First-principles data

According to r2SCAN+rVV10, a surface O atom (bonded to 2 Al; accepting an H bond from N; 2.4 Å below the adsorbate-free surface's top heavy atom) beside reacted Mo(NtBu)2(NMe2)2 (turned into C12H31MoN4 (with H from the slab, on O)) on amorphous Al₂O₃ with 7.2 OH groups/nm² (coverage 0.45 per nm²) (remark: one small patch, and a learned potential made the glass; the surface is metastable, as it has a lower form; other products may be lower) has a shortest bond length O-Al of 1.74 Å, a longest bond length O-Al of 1.79 Å and a hydrogen-bond length from H to its acceptor (accepted from N) of 1.82 Å.